First-principles data

With MACE-MPA-0 (machine-learned potential), we obtain for Ni2AsBr (space group P-4m2) (+3.6% uniaxial strain along [100], other dimensions held) an energy relative to the unstrained cell of 5.102 meV/atom and a uniaxial stress, positive in tension of 2.321 GPa.
With MEAM (force field), we obtain for wurtzite AlN (space group No. 186) (+0.8% biaxial strain in the (10-10) plane) an energy relative to the unstrained cell of 1.252 meV/atom and a mean in-plane stress, positive in tension of 2.397 GPa.
With GGA-PBEsol, we obtain for MnFe5 (space group P-3m1) (+1.5% biaxial strain in the (0001) plane, other dimensions held) (remark: doubtful) an energy relative to the unstrained cell of 8.178 meV/atom.
With CHGNet 0.3.0 (machine-learned potential), we obtain for GaV4S8 (space group No. 216) (+2.4% uniaxial strain along [001], other dimensions held) an energy relative to the unstrained cell of 2.317 meV/atom and a uniaxial stress, positive in tension of 1.696 GPa.
Calculations on Pb3GeSn2 (space group No. 44) (+3% biaxial strain in the (010) plane) with r2SCAN meta-GGA (remark: doubtful) yield an energy relative to the unstrained cell of 13.62 meV/atom.
Calculations on an atomically thin sheet of MoS2 (+1% biaxial strain in its plane) with non-SCC DFTB+LJ (tight binding) yield an energy relative to the unstrained cell of 4.041 meV/atom and a mean in-plane stress, positive in tension of 2.068 N/m.
With r2SCAN meta-GGA, we obtain for RhRu11 (space group No. 38) (+2.4% biaxial strain in the (010) plane) (remark: doubtful) an energy relative to the unstrained cell of 32.53 meV/atom.
With GFN1-xTB (tight binding), we obtain for Ga4SbAs3 (space group P-43m) (+3% uniaxial strain along [110], other dimensions held) an energy relative to the unstrained cell of 6.380 meV/atom and a uniaxial stress, positive in tension of 2.627 GPa.
With CHGNet 0.3.0 (machine-learned potential), we obtain for InGaPSb (space group Pmm2) (+2% biaxial strain in the (001) plane, other dimensions held) (remark: doubtful: it relaxed to a cell whose proportions differ from the given one's by over 8%) an energy relative to the unstrained cell of 5.020 meV/atom and a mean in-plane stress, positive in tension of 1.438 GPa.
Calculations on ordered Cd0.5Zn0.5S (space group No. 156) (+1% biaxial strain in the (10-10) plane) with Stillinger-Weber (force field) yield an energy relative to the unstrained cell of 1.974 meV/atom and a mean in-plane stress, positive in tension of 1.398 GPa.
Calculations on CoAl2O4 (space group Fd-3m) (-3.6% uniaxial strain along [110]) with PET-OMat-S (machine-learned potential) yield an energy relative to the unstrained cell of 9.972 meV/atom and a uniaxial stress, positive in tension of -9.613 GPa.
Calculations on ordered In0.75Ga0.25Sb (space group No. 160) (+2.25% uniaxial strain along [0001], other dimensions held) with PET-MAD-S 1.6 (machine-learned potential) yield an energy relative to the unstrained cell of 4.291 meV/atom and a uniaxial stress, positive in tension of 1.825 GPa.
With r2SCAN meta-GGA, we obtain for rock-salt CsF (space group Fm-3m) (+1% biaxial strain in the (001) plane) an energy relative to the unstrained cell of 0.576 meV/atom and a mean in-plane stress, positive in tension of 0.544 GPa.
Calculations on ZnCdSn2O6 (space group R3) (+3.6% uniaxial strain along [0001]) with DFT-LDA yield an energy relative to the unstrained cell of 6.501 meV/atom and a uniaxial stress, positive in tension of 5.204 GPa.
Calculations on ordered In0.5Ga0.5S0.5Se0.5 (space group No. 156) (-1.2% biaxial strain in the (0001) plane) with PBE+D3(BJ) yield an energy relative to the unstrained cell of 2.283 meV/atom and a mean in-plane stress, positive in tension of -1.212 GPa.
Calculations on ordered Mg0.25Cd0.5Zn0.25Te (space group No. 8) (+1% uniaxial strain along [001], other dimensions held) with MACE-MPA-0+D3(BJ) (machine-learned potential) yield an energy relative to the unstrained cell of 0.669 meV/atom and a uniaxial stress, positive in tension of 0.642 GPa.